Calculated properties

crystal; symmetry; case; method; remark; result
ScGaAl; -; (001) film, about 8 Å thick (on the ordered crystal's own axes), with In for the outermost Ga; PBEsol; -; "average distance from each atom to its closest neighbor 2.683 Å; z_max − z_min of the atomic positions 7.154 Å; substituent–host nearest-neighbor distance in the film 2.749 Å"
Pt5PdZn4; P4/mmm; (101) surface, 11.1 Å film; HSE06; doubtful: it includes the strain energy of another functional's geometry; E_surf 1.8 J/m²
intermetallic LaNi2In; P6_3/mmc; Ba_La defect, 1 in 8; r2SCAN; -; "unit-cell edge length a 4.448 Å; length of lattice vector c 9.586 Å; mean distance between the dopant and its 2 nearest neighbours 3.002 Å; change in cell volume per atom 2.166 %"
Hf2TaNbGe2; Immm; (100) surface, 7.6 Å film; PBEsol; -; E_vac − EF 4.2 eV